BEEF-vdW gives monoclinic Sc$_{4}$O (scandium oxide) (space group C2/c) a density of states within about 0.4 eV of the Fermi level of 1.423 states/eV per atom.